Computed values

When AuRhF₆ in C2/m is calculated with r2SCAN+rVV10 shifted to the HSE06 gap, the onset of direct absorption at 10 per μm is 1.03 eV and the efficiency of an ideal solar cell 0.5 μm thick by direct absorption is 29.7 %.
We ran r2SCAN shifted to the HSE06 gap on Ba2DyNbO6 in Fm-3m and found that its onset of direct absorption at 10 per μm is 4.90 eV, its direct absorption at 589 nm is 0.00 per μm and its efficiency of an ideal solar cell 0.5 μm thick by direct absorption is 0.0 %.